Computed values

Compound; System; Theory; Remark; Energy change on desorption of the etch product [eV]
bare a-Al2O3; reaction AlCl3(CO)2* + 3 H* (on O) → Al vacancy holding 3 H + AlCl3(CO)2(g) at a top Al atom (originally bonded to 3 O), cell area 1.11 nm²; HSE06-D3(BJ)//r²SCAN+rVV10; "not checked against measurements; a state may be metastable; one patch of a glass that a learned potential made"; 2.31
α-AlF3(01-12) with one extra AlF3 formula unit; reaction AlH2* + F* → AlH2F(g) at the added Al atom (originally bonded to 5 F), cell area 1.92 nm²; rev-vdW-DF2//r²SCAN+rVV10; "not checked against measurements; a state may be metastable"; 2.40